First-principles data

r2SCAN-D4/SMD//B3LYP-D4 predicts that wet-chemical oxidation of the Si-Si bond in the silicon model cluster SiH3-SiH3 by aqueous HO2⁻ (1 further explicit water, etchant at 1 mol/L, multistep oxidation) (remark: this method missed its lab check; with so few waters the separated reactants lie too high, so the etchant seems too reactive) has a G(reactant complex) − G(separated reactants) at 25 °C of 24.8 kJ/mol, a G(intermediate) − G(separated reactants) with the bond still intact at 25 °C of 6.8 kJ/mol, a TS2 free energy at 25 °C referenced to infinitely separated reactants (Si-O bond making, Si-Si and O-O bond breaking) of 4.6 kJ/mol and a product-complex free energy at 25 °C, referenced to the free reactants of -503.8 kJ/mol.
RPBE//r2SCAN+rVV10 gives the etch step (*Ge)2Ge(OH)2 + H2O(g) + NH3(g) → (*Ge)Ge(OH)3 + *GeH + NH3(g) (H2O breaking the Ge-Ge back bond, with NH3 as the proton's relay; once the site has reacted with 1 H2O) on Ge(111) with a single hydrogen atom chemisorbed on each first-layer germanium atom (in-plane cell area of 1.25 nm²) (remark: not checked against measurements) a total adsorption energy of the two co-adsorbed reactants (negative for exothermic adsorption) of -0.36 eV, a ΔE_rxn with reactants and products at infinite separation of 0.63 eV, a ΔE (separated reactants → adsorbed products) of 0.65 eV and a desorption energy E_des of the volatile product of -0.02 eV.
r2SCAN ΔSCF on r2SCAN+rVV10 geometries predicts that a C atom (bonded to 3 H and C; one of 8 alike) of intact adsorbed Hf(OiPr)4 on bare (0001)-oriented ruthenium surface (adsorbed at an areal density of 0.63/nm²) (remark: not checked against measurements) has a core-level C 1s binding-energy shift (relative to C bonded to 3 H and C in gaseous Hf(OiPr)4, after adding the adsorbate-free surface's work function) of -0.63 eV, an initial-state part of the C 1s shift (relative to C bonded to 3 H and C in gaseous Hf(OiPr)4, after adding the adsorbate-free surface's work function) of 1.48 eV and a final-state (screening) part of the C 1s shift (relative to C bonded to 3 H and C in gaseous Hf(OiPr)4, after adding the adsorbate-free surface's work function) of -2.11 eV.
r2SCAN+rVV10 predicts that an m-Hf0.5Zr0.5O2 (-111) slab in vacuum (P21/c, 8 cation layers) (ordering: alternating Hf/Zr planes, surface substitution: O → 2 F, substitutions per face per cell: 4, cell area: 44 Å²) (remark: not checked against measurements; the k-mesh can miss a band edge) has an electron affinity from the bulk CBM, averaged over both surfaces of 5.33 eV.
r2SCAN gives interstitial H at the single Shockley stacking fault (4,2) on (0001) in SiC (space group P63mc) (6H polytype, Zhdanov numbers counted towards the Si face, charge +1) (remark: not checked against measurements) a guest–fault segregation energy from the favourable side of the polar fault, lowest site near its centre, negative if bound of 0.000 eV.
HSE06 predicts that hydrogen interstitial (H_i) in amorphous In-Si oxide with In:Si = 5:1 (155-atom model no. 2) (remark: a learned potential made the glass; not checked against measurements; the RPA puts such levels lower in energy) has a charge transition level ε(+1/-1) below the CBM using the lowest-energy site of each charge state (-1 state restricted to the hydride) of -0.99 eV and a CTL (+1/-1) depth from the CBM, most stable site at each charge of -0.54 eV.
ωB97M-V/SMD//B3LYP-D4 predicts that aqueous Si-Ge scission with OH⁻ as the etching species (SiH2(GeH3)-GeH3 cluster for SiGe) (cluster-continuum, 1 added explicit waters, etchant at 1 M, addition–elimination via an adduct) (remark: this method missed its lab check; with so few waters the separated reactants lie too high, so the etchant seems too reactive) has a product-complex free energy at 25 °C, referenced to the free reactants of -70.1 kJ/mol.
HSE06 gives Ag on Al's site in wurtzite AlN (space group P63mc) (charge 0, spin 1, about C1 symmetry, nucleus: N with 3 Al at 1.88 Å and 1 Ag at 2.17 Å, 3.42 Å from the atom with the most spin) an isotropic part of the nitrogen-14 hyperfine tensor of 10.8 MHz, a ¹⁴N anisotropic hyperfine constant b (A∥ = a + 2b) of 10.3 MHz, a ¹⁴N quadrupole coupling constant e²qQ/h of 3.79 MHz, a η_Q of 0.04, a site spin magnetisation (Voronoi-cell integration) of 0.428 electrons and a net s-electron spin within the atom's projector augmented-wave sphere of 0.013 electrons.
harmonic transition-state theory on r2SCAN+rVV10//rev-vdW-DF2 gives *Si2H6 → *SiH3SiH2 + *H on Mo(321) predosed with silicon to 5.4 atoms nm⁻² (A = 1.11 nm²) (remark: the same calculation in rev-vdW-DF2 missed its lab check on clean surfaces' barriers; a bond is so stretched that an adsorbate may be little more than its pieces) a 300 °C reverse rate constant per site at unit coverages, log10(k/s⁻¹) of 4.6.
r2SCAN + T-matrix and Boltzmann transport predicts that the point defect Fe_B in c-boron nitride (defect conc. 1E20/cm3, q = -2, 3 unpaired e⁻, excl. free-carrier scattering) (remark: this method missed its lab check on dopants that give free carriers; the defect's scattering is probably a little low; leaves out scattering by the defect's spin or reorientation) has a LTC at 300 K with the defect modelled solely by changes in interatomic force constants of 403 W/m·K.
r2SCAN with HSE06 band edges gives interstitial Ti in MgZn7Se8 (space group F-43m) (an ordered alloy, with the pure elements as reservoirs) (remark: a lower state may be missing; not checked against measurements) a ΔH_f (E_F = E_VBM + E_g/2) of 0.91 eV and a most stable charge state with the Fermi level at midgap of 2 e.
HSE06+D3(BJ) predicts that an O dangling bond (backed by one Si) with added H near the interface of amorphous SiO2 on monolayer MoS2 (0.5 Å into the amorphous SiO2 from interface 1) (remark: one site in one model; shallow levels aren't counted; a lower structure may be missing) has an equilibrium defect charge for any Fermi-level position within the band gap of monolayer MoS2 of 0.00 e.